First-principles data

Within r²SCANh, Al2InGa3PAs5 (R3) (remark: doubtful: it includes the strain energy of another functional's geometry) is found to have a formation energy referenced to the R3 phases of In3Ga3PAs5 and Al3Ga3PAs5 of -0.744 meV/atom.